Calculations on a Ga atom (bonded to 5 O at 1.86 to 2.09 Å) in indium gallium oxide (amorphous, 1 In per 2 Ga) (defect-free, quenched sample 4) with LAK on r²SCAN geometries (remark: such values missed their lab check; a learned potential made the glass) yield a ⁷¹Ga quadrupolar coupling constant C_Q of 14.6 MHz.
Calculations on a Ga atom (bonded to 4 O at 1.82 to 1.89 Å) in a-In–Ga–Zn–O with cation ratio In:Ga:Zn = 5:1:3 (defect-free, quenched sample 6) with LAK on r²SCAN geometries (remark: such values missed their lab check; a learned potential made the glass) yield a ⁷¹Ga quadrupolar coupling constant C_Q of 20.9 MHz.
Calculations on a Ga atom (bonded to 4 O; 2.89 Å from the defect) at an O vacancy holding one H (charge +1; as H on metal; the missing O was bonded to 1 In and 2 Ga; nearest metals Ga at 1.7 Å, In at 2.7 Å, Ga at 2.9 Å, Ga at 3.0 Å and Zn at 3.1 Å) in amorphous In-Ga-Zn oxide (In:Ga:Zn = 1:2:1) with HSE06 on r²SCAN geometries (remark: such values missed their lab check; a learned potential made the glass) yield a ⁷¹Ga quadrupolar coupling constant C_Q of 37.2 MHz.
Calculations on a Ga atom (bonded to 4 O; 3.84 Å from the defect) at interstitial H (charge +1; as a hydroxyl; nearest metals Zn at 2.5 Å, Zn at 2.6 Å, Zn at 2.6 Å, Zn at 2.7 Å and Zn at 2.7 Å) in gallium zinc oxide (amorphous, 1 Ga per 5 Zn) with r2SCAN meta-GGA (remark: such values missed their lab check; a learned potential made the glass; includes a lasting rearrangement of the glass) yield a ⁷¹Ga quadrupolar coupling constant C_Q of 13.0 MHz and an EFG tensor asymmetry of 0.40.
With HSE06 on r²SCAN geometries, we obtain for a Ga atom (bonded to 5 O; 3.81 Å from the defect) at an O vacancy holding one H (charge -1; as H on metal; the missing O was bonded to 3 Ga; nearest metals Ga at 1.4 Å, Ga at 1.9 Å, Ga at 2.0 Å, Ga at 3.2 Å and Ga at 3.5 Å) in amorphous In-Ga oxide (In:Ga = 1:5) (remark: such values missed their lab check; a learned potential made the glass; metals trap two of the electrons, and in HSE06 such forms are almost never as stable as charge +1) a ⁷¹Ga quadrupolar coupling constant C_Q of 18.9 MHz.
Calculations on a Ga atom (with a share of the trapped electrons; neighbours O at 1.86, 1.92 and 1.99 Å; nearest metal Ga at 2.47 Å; 1.73 Å from the defect) at an O vacancy (charge 0; the missing O was bonded to 3 Ga; nearest metals Ga at 1.5 Å, Ga at 1.7 Å, Ga at 2.5 Å, Ga at 3.3 Å and Ga at 3.5 Å) in a-In–Ga–Zn–O with cation ratio In:Ga:Zn = 1:4:1 with HSE06 on r²SCAN geometries (remark: such values missed their lab check; a learned potential made the glass; the sign means little, as η is near 1) yield a ⁷¹Ga quadrupolar coupling constant C_Q of -28.0 MHz and an EFG tensor asymmetry of 0.88.
Calculations on a Ga atom (with a share of the trapped electrons; neighbours O at 1.85, 1.89 and 1.96 Å; nearest metal In at 2.63 Å; 1.43 Å from the defect) at an O vacancy (charge 0; the missing O was bonded to 1 In and 2 Ga; nearest metals Ga at 1.4 Å, In at 1.9 Å, Ga at 2.2 Å, In at 3.6 Å and Ga at 3.7 Å) in indium gallium oxide (amorphous, 1 In per 1 Ga) with LAK on r²SCAN geometries (remark: such values missed their lab check; a learned potential made the glass) yield a ⁷¹Ga quadrupolar coupling constant C_Q of 24.4 MHz and an EFG tensor asymmetry of 0.66.
With LAK on r²SCAN geometries, we obtain for a Ga atom (bonded to 4 O at 1.85 to 1.90 Å) in a-In–Ga–Zn–O with cation ratio In:Ga:Zn = 1:3:6 (defect-free, quenched sample 8) (remark: such values missed their lab check; a learned potential made the glass) a ⁷¹Ga quadrupolar coupling constant C_Q of -17.1 MHz.
With LAK on r²SCAN geometries, we obtain for a Ga atom (bonded to 4 O; 2.53 Å from the defect) at an O vacancy (charge +2; the missing O was bonded to 2 Ga; nearest metals Ga at 2.5 Å, Ga at 2.9 Å, Ga at 3.2 Å, Ga at 3.4 Å and Ga at 3.6 Å) in non-crystalline Ga2O3 (remark: such values missed their lab check; a learned potential made the glass; includes a lasting rearrangement of the glass) a ⁷¹Ga quadrupolar coupling constant C_Q of 12.4 MHz.
With r2SCAN meta-GGA, we obtain for a Ga atom (bonded to 4 O; 2.75 Å from the defect) at an O vacancy (charge +2; the missing O was bonded to 2 In, 1 Ga and 1 Zn; nearest metals In at 2.3 Å, In at 2.6 Å, Zn at 2.7 Å, Ga at 2.7 Å and In at 3.4 Å) in amorphous In-Ga-Zn oxide (In:Ga:Zn = 2:3:1) (remark: such values missed their lab check; a learned potential made the glass) a ⁷¹Ga quadrupolar coupling constant C_Q of 24.3 MHz and an EFG tensor asymmetry of 0.47.
With HSE06 on r²SCAN geometries, we obtain for a Ga atom (with a share of the trapped electrons; neighbours O at 1.85, 1.85 and 1.99 Å; nearest metal Ga at 2.41 Å; 1.76 Å from the defect) at an O vacancy with one H 2.2 Å away (charge -1; as H on metal; the missing O was bonded to 1 In and 2 Ga; the metals nearest to the vacant site are Ga at 1.0 Å, Ga at 1.8 Å, In at 2.7 Å, In at 3.0 Å and Zn at 3.4 Å) in a-In–Ga–Zn–O with cation ratio In:Ga:Zn = 2:1:1 (remark: such values missed their lab check; a learned potential made the glass; metals trap two of the electrons, and in HSE06 such forms are almost never as stable as charge +1) a ⁷¹Ga quadrupolar coupling constant C_Q of 26.4 MHz and an EFG tensor asymmetry of 0.30.
Calculations on a Ga atom (bonded to 4 O; 2.13 Å from the defect) at an O vacancy holding one H (charge +1; as H on metal; the missing O was bonded to 2 Ga and 1 Zn; nearest metals Ga at 1.6 Å, Zn at 1.9 Å, Ga at 2.1 Å, Zn at 3.4 Å and Zn at 3.7 Å) in gallium zinc oxide (amorphous, 2 Ga per 1 Zn) with r2SCAN meta-GGA (remark: such values missed their lab check; a learned potential made the glass) yield a ⁷¹Ga quadrupolar coupling constant C_Q of 20.7 MHz and an EFG tensor asymmetry of 0.44.